First-principles data

| Formula | Symmetry | System | Method | Remark | Result |
|---|---|---|---|---|---|
| rock-salt HfC | Fm-3m | +1% biaxial strain in the (110) plane, other dimensions held | GGA-PBEsol | doubtful | energy relative to the unstrained cell 4.604 meV/atom |
| rhombohedral Sn4Ge3Si3 | R3m, #160 | sheared by +3.6% between the [11-20] and [0001] axes | SevenNet-0 (machine-learned potential) | - | energy relative to the unstrained cell 0.927 meV/atom; shear stress 0.336 GPa |
| tetragonal Sr2TiTaO6 | P4/mmm, #123 | biaxial ε∥ = +0.75%, (001) plane | PET-MAD-S 1.6 (machine-learned potential) | - | energy relative to the unstrained cell 1.760 meV/atom; mean in-plane stress, positive in tension 2.942 GPa |
| rhombohedral V2Nb3Ta2C7 | R3m, #160 | -2% uniaxial deformation along [0001] | PET-OMat-S (machine-learned potential) | - | energy relative to the unstrained cell 5.271 meV/atom; uniaxial stress, positive in tension -7.753 GPa |
| rhombohedral Ni3In2 | R-3m, #166 | sheared by +1.2% between the [11-20] and [1-100] axes | PET-OMAD-S (machine-learned potential) | - | energy relative to the unstrained cell 0.361 meV/atom; shear stress 0.657 GPa |
| trigonal In2AlN3 | P3m1, #156 | biaxial ε∥ = +2%, (10-10) plane | GGA-PBEsol | - | energy relative to the unstrained cell 8.851 meV/atom; mean in-plane stress, positive in tension 5.174 GPa |
| chalcopyrite CdSnSb2 | - | biaxial ε∥ = +0.75%, (001) plane | r²SCAN | - | energy relative to the unstrained cell 0.606 meV/atom; mean in-plane stress, positive in tension 0.414 GPa |
| tetragonal Cs2PbSnI6 | P4/m, #83 | biaxial ε∥ = -3.6%, (001) plane | PET-OMat-S (machine-learned potential) | - | energy relative to the unstrained cell 12.37 meV/atom; mean in-plane stress, positive in tension -1.213 GPa |
| CsRbSr2Cl6 | Amm2 | -0.5% biaxial strain in the (001) plane | r²SCAN | - | energy relative to the unstrained cell 0.186 meV/atom; mean in-plane stress, positive in tension -0.138 GPa |
| tetragonal Ni4AgZn5 | P4/mmm, #123 | -0.75% uniaxial deformation along [110] | PET-OMat-S (machine-learned potential) | - | energy relative to the unstrained cell 0.142 meV/atom; uniaxial stress, positive in tension -0.488 GPa |
| trigonal CdZnTe2 | P3m1, #156 | -1.5% uniaxial deformation along [11-20] | bond-order (force field) | - | energy relative to the unstrained cell 0.671 meV/atom; uniaxial stress, positive in tension -0.532 GPa |
| tetragonal Ti2CoCu | P4/mmm, #123 | biaxial ε∥ = +2%, (100) plane | EAM (force field) | - | energy relative to the unstrained cell 1.797 meV/atom; mean in-plane stress, positive in tension 1.157 GPa |
| W2Mo2Se3Te5 | P3m1 | +0.8% biaxial strain in the (0001) plane | rev-vdW-DF2 | - | energy relative to the unstrained cell 1.520 meV/atom; mean in-plane stress, positive in tension 1.355 GPa |
| orthorhombic MgCdZnO3 | Imm2, #44 | +1.5% uniaxial deformation along [100] | GGA-PBE | - | energy relative to the unstrained cell 0.848 meV/atom; uniaxial stress, positive in tension 1.373 GPa |
| orthorhombic Ge3Si3N8 | Imm2, #44 | -4.5% uniaxial deformation along [100] | PET-OMat-S (machine-learned potential) | - | energy relative to the unstrained cell 31.88 meV/atom; uniaxial stress, positive in tension -25.21 GPa |
| trigonal Mg3Zn5O8 | P3m1, #156 | [1-100] axis strained by +3%, remaining dimensions unchanged | rigid-ion Morse (force field) | - | energy relative to the unstrained cell 6.324 meV/atom; uniaxial stress, positive in tension 5.654 GPa |